Within r²SCAN+rVV10, InTaS2 (space group P63/mmc) is found to have a net magnetization of 0.00 μB/atom. Within r²SCAN, Pr2O2Se (space group P-3m1) (remark: 4f moments left out) is found to have a net magnetization of 0.00 μB/atom. Within GGA-PBEsol, LaY (space group I4₁/amd) is found to have a net magnetization of 0.00 μB/atom. Within r²SCAN, AlB2-type DyGa₂ (remark: 4f moments left out) is found to have a net magnetization of 0.00 μB/atom. KCu₂TaSe₄ (space group Ama2) was studied in r²SCAN+rVV10, where its net magnetization equals 0.00 μB/atom. TlInSe₂ (space group R3m) was studied in r²SCAN+rVV10, where its net magnetization equals 0.00 μB/atom. Within r²SCAN, Sn₂SbCl (space group R3̄m) is found to have a net magnetization of 0.00 μB/atom. LuAlO₃ (space group Pnma) was studied in r²SCAN+rVV10, where its net magnetization equals 0.00 μB/atom. Within r²SCAN, BaAcGaSi₃ (space group P3m1) is found to have a net magnetization of 0.00 μB/atom. BaRuC (space group P4₂/mmc) was studied in r²SCAN+rVV10 (remark: the magnetic order is undecided), where its net magnetization equals 0.09 μB/atom. KTh₂Te₆ (space group I4/mmm) was studied in vdW-DF-cx, where its net magnetization equals 0.00 μB/atom. Na₂CdSnO₄ (space group P2/m) was studied in r²SCAN, where its net magnetization equals 0.00 μB/atom. Within r²SCAN, ScMg₃ (space group Pm3̄n) is found to have a net magnetization of 0.00 μB/atom. Within r²SCAN+rVV10, Ba₂IrPtBr (space group P6̄m2) is found to have a net magnetization of 0.00 μB/atom. Within r²SCAN+rVV10, La₄H₉ (space group P4/mmm) is found to have a net magnetization of 0.00 μB/atom. V2Re2FeSi (space group Cmmm) was studied in r²SCAN, where its net magnetization equals 0.00 μB/atom. TaBr₂F₂ (space group Immm) was studied in rev-vdW-DF2, where its net magnetization equals 0.00 μB/atom. Within r²SCAN+rVV10, Cs2NiAs2 (space group Cmcm) is found to have a net magnetization of 0.00 μB/atom. AgAuSe (space group Cmme) was studied in HSE, where its net magnetization equals 0.00 μB/atom. Within r²SCAN+rVV10, K₃VS₄ (space group I4̄3m) is found to have a net magnetization of 0.00 μB/atom. CsIn(CO₃)₂ (space group R3̄) was studied in HSE, where its net magnetization equals 0.00 μB/atom. Within r²SCAN+rVV10, Cs₃VO₄ (space group Imm2) is found to have a net magnetization of 0.00 μB/atom. Within GGA-PBEsol, KCu4As2 (space group R-3m) is found to have a net magnetization of 0.00 μB/atom. Within rev-vdW-DF2, ThTe3 (space group Cmcm) is found to have a net magnetization of 0.00 μB/atom.